Calculated properties

compound  symmetry  system  functional  remark  result  observed
orthorhombic NiCuAl$_{2}$  Cmmm  -  SevenNet-l3i5 (machine-learned potential)  -  cell volume per atom 14.7 Å³ per atom  -
InAlPAs  P3m1  -  PET-MAD-S 1.6+D3(BJ) (machine-learned potential)  -  cell volume per atom 23.9 Å³ per atom  -
rocksalt lithium chloride  -  uniaxial [001] strain of -0.8%  HSE06@PBE  -  calculated energy gap 7.90 eV  unstrained LiCl (NaCl structure, Fm-3m): band gap = 9.5 eV (approximate value)
alpha-titanium  -  +1.5% strain along [1$\bar{1}$00], no Poisson relaxation  MEAM (force field)  -  strain energy per atom 2.042 meV per atom; σ$_{uniaxial}$ (tensile > 0) 2.439 GPa  -
Co2TiAl4  Cm  -1.5% uniaxial strain along [001]  DFT (r2SCAN)  -  length of lattice vector a 9.205 Å; b 2.867 Å; c 7.027 Å; density 4.909 g/cm³; mean distance to the closest neighbouring atom 2.489 Å; shortest bond length from Co to its first coordination sphere 2.436 Å  -
orthorhombic CuGaF$_{4}$  Cmmm  using the CuInF$_{4}$ cell parameters  PW91  doubtful  DOS within ~0.2 eV of E$_{F}$ 0.272 states/eV per atom; spin polarisation of the electronic states near the Fermi level -70.50 %  -
hexagonal Mo$_{3}$CrN$_{4}$  P$\bar{6}$m2  -  DFT (PBE)  -  cell volume per atom 9.6 Å³ per atom  -
orthorhombic AuGa  Cmmm  -  DFT (r2SCAN)  doubtful  ⟨v$_{F}$⟩ 12.11 10⁵ m/s  -
InSe (indium monoselenide)  -  two-dimensional crystal  DFT (PBE)  -  formation energy per atom -0.54 eV atom⁻¹  -
MgZnSSe  P3m1  -0.8% uniaxial strain along [0001]  vdW-DF-C09  -  calculated energy gap 2.09 eV  -
hexagonal InAlS$_{3}$  P6$_{3}$/mmc  uniaxial [11$\bar{2}$0] strain of -1%  DFT (r2SCAN)  -  calculated minimum vertical band gap 1.857 eV  -
orthorhombic MnRu$_{2}$Co  Imm2  -  DFT (PBE)  -  cell volume per atom 12.8 Å³ per atom  -
tetragonal PbGeSe$_{2}$  P4mm  -  PBEsol0  -  calculated energy gap 0.92 eV  -
tetragonal Ti$_{2}$Ta$_{2}$NbIr$_{5}$  P4/mmm  -  DFT (r2SCAN)  -  DOS within ~0.2 eV of E$_{F}$ 0.714 states/eV per atom  -
cubic ordered Sn$_{0.125}$Si$_{0.375}$Ge$_{0.5}$  P$\bar{4}$3m  -  DFT (r2SCAN)  -  calculated energy gap 0.50 eV  -
Ta3Mo3N4  P4mm  +1% uniaxial strain along [110]  DFT (PBE)  -  cell volume per atom 11.8 Å³ per atom  -
InGa2Al2Sb5  R3m  -  DFT (PBEsol)  -  formation energy per atom -0.09 eV atom⁻¹  -
LuScSi2O7  C2  -  DFT (r2SCAN)  -  cell volume per atom 12.0 Å³ per atom  -
cubic perovskite barium germanate  -  initial symmetry C2/m  hybrid DFT (HSE06)  -  calculated energy gap 0.87 eV  -
Nb6CN2  P312  -  DFT (PBEsol)  -  DOS within ~0.2 eV of E$_{F}$ 0.339 states/eV per atom  -
orthorhombic CaHfO$_{2}$Se  Amm2  at a pressure of 10 GPa  DFT (PBE)  -  calculated minimum vertical band gap 2.486 eV  -
MgCd3ZnTe5  Cm  -  SevenNet-l3i5 (machine-learned potential)  -  arithmetic mean of the Voigt and Reuss shear moduli 12.99 GPa; aggregate Young's modulus Y (VRH) 34.79 GPa; Poisson's ratio (Voigt–Reuss–Hill average) 0.339; aggregate compressional wave velocity V$_{P}$ 3.232 km/s; isotropic aggregate V$_{S}$ 1.594 km/s; elastic-constant Debye temperature T$_{D}$ 163.5 K  -
orthorhombic LuVHg  Fmm2  under biaxial strain of -2% in the (010) plane  DFT (PBEsol)  -  maximum site-projected spin moment 2.462 Bohr magnetons; average in-plane stress (tensile positive) -4.449 GPa  -
B2 CdAg  -  using the MgAg cell parameters  DFT (PBE)  without LO-TO splitting  top zone-centre optical mode 137 cm⁻¹  -
LaY2GaO6  P3m1  -  MACE-MPA-0 (machine-learned potential)  -  frequency of the lowest Γ-point optical mode (negative values denote imaginary frequencies) -84.89 cm⁻¹  -
trigonal ZrTiTaN$_{3}$  P3m1  -  rSCAN  doubtful: it includes the strain energy of another functional's geometry  formation energy per atom -1.66 eV atom⁻¹  -
orthorhombic Ti$_{2}$NbN$_{3}$  Fmmm  -  vdW-DF-cx  -  cell volume per atom 9.9 Å³ per atom  -
cubic YAl$_{2}$ (yttrium dialuminide)  Fd$\bar{3}$m  -  DFT (PBE)  -  density 3.888 g/cm³; mean distance to the closest neighbouring atom 2.944 Å; length of lattice vector a 7.874 Å; mean distance between the yttrium site and the 16 closest atoms 3.301 Å  density = 3.933 g/cm³ (X-ray density), a = 7.86 Å (MgCu2 type (C15))
cubic Cr$_{3}$Ge  Pm$\bar{3}$n  uniaxial [110] strain of -1%  DFT (PBE)  -  cell volume per atom 11.9 Å³ per atom  -
trigonal S (sulfur)  P3$_{2}$21  uniaxial [1$\bar{1}$00] strain of +3%  hybrid DFT (HSE06)  -  calculated energy gap 2.79 eV  unstrained S (orthorhombic, Fddd): band gap = 2.6 eV
monoclinic SeS$_{2}$ (selenium disulfide)  C2  -  HSE06@PBE  -  calculated minimum vertical band gap 2.382 eV  -
tetragonal WTeMo$_{2}$O$_{12}$  I4mm  -  DFT (PBE)  -  calculated energy gap 1.11 eV  -